DFT results

Within r2SCAN, tetragonal PoAlGaSe4 [#82] (remark: without LO-TO splitting) is found to have an ω_max(Γ) of 384 1/cm.
Within MS-PBEl, monoclinic LaCoAl [#12] (remark: doubtful: it includes the strain energy of another functional's geometry) is found to have an E_form of -0.4 eV/atom.
monoclinic Zn4SSeTe2 [#8] (-3% [010] uniaxial strain) was studied in HSE06, where its computed band-gap energy equals 1.2 eV.
trigonal Hg2BeSSe2 [#156] was studied in HSE06, where its computed lowest direct bandgap equals 0.454 eV and its directionally averaged hole effective mass (harmonic mean) equals 0.183 m0.
Within rev-vdW-DF2, trigonal ZrWSSe3 [#156] is found to have an atomic volume of 22 Å³ per atom.
cubic NiAgAl2 [#225] was studied in r2SCAN, where its E_form equals -0.3 eV/atom.
orthorhombic TaNb2W2Ru [#65] was studied in PET-OMAD-S (machine-learned potential), where its min. optical phonon freq. at Γ (imag. as negative) equals 53.89 1/cm.
Within HSE06, Ga2AlAsTe3 [Cm] is found to have a computed band-gap energy of 0.8 eV.
Within HSE06, cubic AuLi3 [#221] is found to have a density of states N(E) averaged over approximately E_F ± 0.2 eV of 0.283 states/eV per atom.
Within PBEsol, Ba2Zn [Amm2] is found to have a min. optical phonon freq. at Γ (imag. as negative) of 52.23 1/cm.
cubic ZnTiF6 [#225] ((001) biaxial strain, ε = -3%) was studied in MS-PBEl, where its atomic volume equals 14 Å³ per atom.
Within HSE06+D3(BJ), Bi2Te3-type In2Te3 [R-3m] (+2.4% uniaxial strain along [0001]) (remark: without LO-TO splitting) is found to have an ω_max(Γ) of 162 1/cm.
monoclinic Ba3Mg2ZnCu6 [#12] was studied in LDA, where its atomic volume equals 22 Å³ per atom.
RuCd2 [P4/mmm] (on the lattice of RuIn2) was studied in LDA (remark: doubtful), where its mean carrier speed at the Fermi energy equals 4.329 10⁵ m/s.
Cs4RbCuO2Te [P4/mmm] (+3.38% shear strain between [110] and [001]) was studied in HISS (remark: without LO-TO splitting), where its ω_max(Γ) equals 621 1/cm.
Within SevenNet-l3i5 (machine-learned potential), monoclinic Cs3RbAg2P2 [#6] is found to have an E_form of -0.3 eV/atom.
trigonal TiTa3C2P2 [#156] (cell parameters taken from TiV3C2P2) was studied in optPBE-vdW, where its density of states N(E) averaged over approximately E_F ± 0.2 eV equals 0.240 states/eV per atom.
Within optB88-vdW, rhombohedral In3GaSe2S2 [#160] (+3% [11-20] uniaxial strain) is found to have an E_strained − E_unstrained of 4.416 meV atom⁻¹ and a stress along the uniaxial loading direction (positive for tension) of 1.659 GPa.
monoclinic SnTe2 [#14] was studied in rVV10, where its density of states N(E) averaged over approximately E_F ± 0.4 eV equals 0.306 states/eV per atom.
tetragonal Al6PAs5 [#115] was studied in GFN1-xTB (tight binding), where its min. optical phonon freq. at Γ (imag. as negative) equals 51.21 1/cm.
L10 FePt [P4/mmm] was studied in MACE-MPA-0 (machine-learned potential), where its min. optical phonon freq. at Γ (imag. as negative) equals 146.1 1/cm.
LaGa6AlN8 [P-42m] was studied in r2SCAN, where its m_e* equals 0.21 m0.
Zr4PdZn [P4/mmm] was studied in PET-OMat-S (machine-learned potential), where its bulk modulus K equals 102 GPa.
triclinic WSCl4 [#2] (at 2 GPa) was studied in MVS, where its computed lowest direct bandgap equals 2.103 eV.
Fe5Ru [Cmmm] was studied in PBEsol, where its computed band-gap energy equals 0.0 eV.
Within HSEsol, La3Y3Li3Mg2Al [Imm2] is found to have a density of states N(E) averaged over approximately E_F ± 0.4 eV of 0.915 states/eV per atom.
ZrCoZn [Imma] was studied in PET-OMat-S (machine-learned potential), where its isotropic shear modulus μ (Hill approximation) equals 58.74 GPa, its E_VRH equals 152.6 GPa, its VRH Poisson's ratio equals 0.299, its longitudinal sound speed in the polycrystalline material equals 5.095 km s⁻¹, its speed of sound (shear waves, polycrystal) equals 2.731 km s⁻¹ and its θ_D^el equals 367.0 K.
black orthorhombic CsPbI3 (-0.8% [100] uniaxial strain) was studied in PBEsol (remark: without LO-TO splitting), where its ω_max(Γ) equals 116 1/cm.
La2ZnAgGe2 [P-6m2] was studied in r2SCAN, where its E_form equals -0.7 eV/atom.
rhombohedral Co3Al2 [#166] was studied in MACE-MPA-0 (machine-learned potential), where its E_form equals -0.2 eV/atom.
hexagonal AlNiP [#194] (cell parameters taken from MgNiP) was studied in SCAN, where its density of states N(E) averaged over approximately E_F ± 0.2 eV equals 0.499 states/eV per atom and its largest atomic spin magnetic moment equals 0.000 Bohr magnetons.
Within r2SCAN, tetragonal ordered BeS0.8Te0.2 [#119] is found to have an ε(0) of 8.